m-HfO₂(001), bare and reconstructed, then with O replaced by 2 F at 2.8 per nm², recoil ejection of HfF2 from the surface, outward kick normal to the surface on all of HfF₂ including shared ligands, 4 Hf-O and 2 F-Hf bonds to the surface, Hf 1.21 Å below the highest atom, A = 1.06 nm², T = 0 K; r2SCAN meta-GGA; mean Bader charge ⟨q_O⟩ of its bonding partners before the recoil -1.30 e